| crystal | symmetry | case | theory | remark | result |
|---|---|---|---|---|---|
| Pb8Se3Te5 | P2/m | Bi substituting for Te (site 1 of 3), 1 in 10 | AM05 | doubtful: it includes the strain energy of another functional's geometry | ΔE_sub 1.47 eV |
| Ti3RhZn2 | P4mm | (110) surface, 4.4 Å film | r²SCAN+D3(BJ) | - | surface energy γ 2.19 J m⁻² |
| ScInZnN | Cmcm | - | r2SCAN | - | V/N 16.9 Å3/atom |
| Sn2Ge6Se7Te | Pm | neutral Te interstitial, 32-atom cell, from the pure elements | LDA | doubtful: it includes the strain energy of another functional's geometry | formation enthalpy 1.08 eV |
| Pb4SnGeBr12 | C2/m | - | r²SCAN+rVV10 | doubtful: the cell and its end members may not have kept one structure | mixing enthalpy with respect to R-3m Pb2SnBr6 and R-3m Pb2GeBr6 -0.768 meV per atom |
| LaYP2 | R-3m | Se at the P position, 7.14% Se | r2SCAN | - | density of electronic states g(E) within roughly 0.4 eV on either side of the Fermi level 0.123 states/eV per atom |
| KAuS3 | C2/c | - | HSE06 | - | computed largest energy gap near the Fermi level 2.740 eV; computed occupied-unoccupied gap 2.740 eV |
| La3Al4 | Immm | - | r2SCAN | - | E_form -0.46 eV atom⁻¹ |
| Sc2ZrAl6 | P6/mmm | (10-10) surface, 6.6 Å film | r2SCAN | - | work function 4.28 eV |
| 2H-tantalum disulfide | - | Ge at the S position, 1 in 16 | vdW-DF2 | doubtful: it includes the strain energy of another functional's geometry | ΔE_sub 3.37 eV |
| BaIr8P4 | I4/m | (110) surface, 22.0 Å film | LDA | - | work function 5.32 eV |
| Zr2TaSi2 | P4/mbm | (100) facet, 6.8 Å film | vdW-DF-C09 | doubtful: it includes the strain energy of another functional's geometry | surface energy γ 3.04 J m⁻² |
| Ca8PN4 | F-43m | C at the N position, 25% C | v2-sregTM | doubtful: the average over energy may be far from the value at the Fermi level itself, and can even change the other way | density of electronic states g(E) within roughly 0.4 eV on either side of the Fermi level 0.598 states/eV per atom |
| Hf6InN | R-3 | (11-20) facet, 12.6 Å film | PBEsol | - | work function 3.68 eV |
| Ta3V3Si2Ge | P-6 | - | MS2 | - | computed band-gap energy 0.00 eV |
| HfZrMoS6 | P312 | - | r2SCAN | - | density of electronic states g(E) within roughly 0.4 eV on either side of the Fermi level 0.637 states/eV per atom |